Computed values

TPSS run on Cd5 S3 Se3 Zn1 in No. 156, -0.75% biaxial strain in the (10-10) plane finished: hole effective mass (harmonic mean over directions) = 0.298 m₀
r2SCAN+rVV10 run on Ni7Ag in Fm-3m finished: formation energy from the elements = 0.2 eV per atom
HSE06 run on Li5 P1 S1 in No. 123 finished: calculated smallest direct gap = 2.880 eV, hole effective mass (harmonic mean over directions) = 0.423 m₀
PBEsol run on Co2 Fe2 Ni3 Pt1 in No. 107 finished: bulk modulus K = 230 GPa